Calculated properties

compound  system  functional  remark  result
CsCl-type RhAl(110) under a thin melt-quenched SiO2 layer deposited with about 4 extra O atoms per nm²  layer of 43 atoms per nm², mean of 2 samples, 100 Å² surface cell  LAK + Boltzmann transport  the same calculation in r2SCAN missed its lab check on pure metals; a learned potential made the layer; a wider cell would probably scatter more  diffuseness 1 - p of electron scattering (share of drift momentum lost, 0 if specular) 0.293; added resistivity times thickness per surface of a thick film (averaged over current directions) 8.57 μΩ cm nm; added resistivity times thickness per surface of a thick film (current along [001]) 9.42 μΩ cm nm; added resistivity times thickness per surface of a thick film (current along [1-10]) 7.88 μΩ cm nm
β-Si$_3$N$_4$  $\mathrm{La_{i}}$ center, minimum-energy geometry along the jump path  DFT-HSE06  not checked against measurements  relaxation volume (charge +3, Fermi level at the valence band top) 8.9 Å³; relaxation volume (charge +3, Fermi level at the conduction band bottom) 15.6 Å³
bilayer of a-HfO$_2$ on top of a-SiO$_2$  O atom (bonded to 1 Si at 1.61 Å and 1 Hf at 1.94 Å with an angle of 135°; 2.8 Å from the defect's centre; 0.4 Å into the amorphous SiO2 from the interface) at an O vacancy (charge 0; 0.3 Å into the amorphous HfO2 from the interface) in a stack  PBEsol ΔSCF on HSE06 geometries  atoms' shifts narrowly missed their lab check; one small model of the interface; includes this model's interface dipole  core-level O 1s binding-energy shift (relative to the mean line inside the amorphous HfO2 without the defect) 0.05 eV; initial-state part of the O 1s shift (relative to the mean line inside the amorphous HfO2 without the defect) -0.58 eV; final-state (screening) part of the O 1s shift (relative to the mean line inside the amorphous HfO2 without the defect) 0.63 eV
gas-phase reaction Ir(EtCp)(chd) → Ir(EtCp) + chd  chd: 1,3-cyclohexadiene  a collision-limit estimate on ωB97M(2)//PBE0-D3(BJ)  not checked against measurements  log10 of an upper bound on the high-pressure rate constant in s⁻¹ (200 °C) -33.1; log10 of an upper bound on the high-pressure rate constant in s⁻¹ (300 °C) -23.6; log10 of an upper bound on the high-pressure rate constant in s⁻¹ (400 °C) -16.9
amorphous SiO$_2$ with 4.1×10¹⁴ OH/cm²  reaction O-H* + Ru(EtCp)2 → O-Ru(EtCp)* + EtCpH (Ru(EtCp)2 = bis(ethylcyclopentadienyl)ruthenium) at a full inhibitor layer of 1,2,4-triazole (bound by triazole + OH* → C2H2N3* + H2O; 3.4 per nm²), less one molecule per cell,, cell footprint 1.45 nm²  r2SCAN+rVV10  not checked against measurements; one patch of a glass that a learned potential made; the slab has a lower form  transition-state energy (relative to the separated reactants) 1.29 eV; activation barrier (from the adsorbed state) 2.19 eV; reaction energy (from the separated reactants to the adsorbed products) 0.41 eV; reaction energy (from the separated reactants to the separated products) 1.70 eV
gas-phase silyl group transfer between IrH(CO)$_4$ and Si$_2$H$_6$ producing Ir(SiH$_3$)(CO)$_4$ and SiH$_4$  -  ωB97M-V//ωB97X-D3(BJ)  not checked against measurements  activation enthalpy at 298 K (from separated reactants, singlet path) 238.7 kJ/mol
layer of atomic H on the stepped Ir(211) surface  H coverage of 9.6 atoms/nm²  r2SCAN+rVV10 on rescaled rev-vdW-DF2 geometries  the same calculation in rev-vdW-DF2 missed its lab check on pure metals  mean adsorption energy per H atom (H taken from gaseous ½ H2, negative if exothermic) -0.78 eV
reaction Al(CH3CH(CH2)CH3)* → Al* + CH3CH(CH2)CH3* on Al/Sc-terminated Al3Sc(111) precovered with 13.8 Al per nm²  1.16 nm² of surface per periodic cell  harmonic transition-state theory on rev-vdW-DF2  this method missed its lab check on clean surfaces' barriers  log10 of the forward rate constant in s⁻¹ (200 °C) 3.9; log10 of the forward rate constant in s⁻¹ (300 °C) 5.4; log10 of the forward rate constant in s⁻¹ (400 °C) 6.5; log10 of the backward rate constant in s⁻¹ (300 °C, per site at unit coverages) 8.8